[r2SCAN+rVV10] free-standing (211) slab of antipolar orthorhombic (Pbca) HfO2 with 5 cation layers, clean surfaces, biaxial strain ε = +1.5%, indices of the 10.0 × 5.2 × 5.0 Å bulk cell (remark: this method missed its lab check): change from the bulk in the spacing between cation layers 1 and 2 (counted from the surface, mean of both faces) = 0.2 %, change from the bulk in the spacing between cation layers 2 and 3 (counted from the surface, mean of both faces) = 0.1 %
[RPBE//rev-vdW-DF2] the reaction AlH2(N(CH3)3)* → AlH2* + N(CH3)3* on Ru(0001) (remark: this method puts whole depositions too far uphill): reaction energy (each species adsorbed separately) = 0.98 eV
[r2SCAN-D4//ωB97X-D3(BJ)] dissociative electron attachment to gas-phase SiHFBr2 yielding SiHBr2⁻ + F (remark: not checked against measurements): thermochemical threshold energy at 0 K = 3.98 eV
[r2SCAN+rVV10] Ge(100)-(2×1), with one H on each dimer atom, gain peak (mostly the antisymmetric C-H stretch of CH2 bonded to C and N) in the infrared difference spectrum (after less before, reacting groups only, field normal to the surface, 20 cm-1 line width) of the step Ge-H* + Hf(NEtMe)4 → Ge-Hf(NEtMe)3* + HNEtMe, 1.3 nm² cell (remark: not checked against measurements; this method's intensities are noisy on Si and Ge, and weak ones by twofold or more; the product may have lower forms): infrared intensity gained (per cell, as that of one line of the same height) = 26 km/mol
[RPBE//r2SCAN+rVV10] (11-20) facet of α-AlF3, reaction AlH2* + F* → Al vacancy + AlH2F(g) at a top Al atom (originally bonded to 5 F), surface unit cell of 1.39 nm² (remark: not checked against measurements): desorption energy of the etch product = 1.95 eV
[DFT (r2SCAN)] beta-Si3N4 (P63/m, #176), Si-site Al complexed with a N-site vacancy, net charge 0, on the nitrogen lattice site with 3 N–Si bonds of 1.73 Å (remark: such values missed their lab check): initial-state N 1s binding-energy shift from the perfect crystal (mean over 2 atoms 2.2 Å from the defect's centre, the lower in value of 2 sorts there) = -0.69 eV, initial-state N 1s binding-energy shift from the perfect crystal (one atom 2.2 Å from the defect's centre, the higher in value of 2 sorts there) = -0.52 eV, initial-state N 1s binding-energy shift from the perfect crystal (one atom 2.7 Å from the defect's centre) = 0.40 eV, initial-state N 1s binding-energy shift from the perfect crystal (mean over 2 atoms 3.0 Å from the defect's centre) = 0.15 eV, initial-state N 1s binding-energy shift from the perfect crystal (mean over 2 atoms 3.1 Å from the defect's centre) = 0.24 eV, initial-state N 1s binding-energy shift from the perfect crystal (mean over 2 atoms 3.4 Å from the defect's centre) = 0.24 eV
[HSE06 on r2SCAN geometries] ZnO (P63mc, #186), I substituting for O at the I2 intrinsic stacking fault on (0001), defect charge of +1 (remark: not checked against measurements): segregation energy (on the site nearest the fault plane, negative if bound, from the side of the polar fault on which the guest's energy is lower) = -0.088 eV
[rev-vdW-DF2//r2SCAN+rVV10] (110) surface of MgF2, reaction Mg* + 2 F* + 2 Hacac(g) → Mg vacancy + Mg(acac)2(g) + 2 HF(g) at a top Mg atom (originally bonded to 5 F), surface unit cell of 1.58 nm² (remark: r2SCAN+rVV10 missed its lab check on which materials etch): overall reaction energy per atom removed = 4.08 eV